Computed values

Q: What does r2SCAN+rVV10 give for a freestanding (100)-oriented Hf0.5Zr0.5O2 thin film 8 cation layers thick, cut from the ferroelectric orthorhombic Pca2_1 phase (polar axis c, Hf and Zr in alternate planes, with 2 H2O taken up on each face per 26 Å² cell) (remark: not checked against measurements; sensitive to the arrangement of H; the k-mesh can miss a band edge)?
A: The χ (bulk CBM, P⁺ surface) is 1.55 eV and the electron affinity (EA) based on the bulk conduction band edge, on the face with negative polarisation charge is 1.98 eV.

Task: estimate the HSE06 on r2SCAN+rVV10 geometries result for an unsupported 8-cation-layer HfO2 (-101) slab cleaved from the monoclinic P21/c phase (with 1 × (O added as a peroxide) on each face per 35 Å² cell) (remark: not checked against measurements; the k-mesh can miss a band edge).
Answer: EA (bulk band edge, mean of both faces) 3.52 eV

Task: estimate the r2SCAN+rVV10 result for a free-standing (110) film of 8 cation layers cut from polar orthorhombic (Pca21) ZrO2 (polar axis c, bare) (remark: not checked against measurements; the k-mesh can miss a band edge).
Answer: EA (bulk band edge, mean of both faces) 1.72 eV

Q: What does one-shot HSE06 on r2SCAN+rVV10 orbitals and geometries give for a free-standing (101)-oriented anatase TiO2 film (I41/amd, 4 cation layers thick) (2×1 cell, with 4 H2O taken up on each face per 39 Å² cell) (remark: not checked against measurements; some molecules are loosely bound and turn easily; sensitive to the arrangement of H; one-shot gaps come out too wide in this compound; the k-mesh can miss a band edge)?
A: The depth of the conduction band minimum below the vacuum level, averaged over both faces is 4.09 eV and the calculated energy band gap (counting any surface states) is 4.2 eV.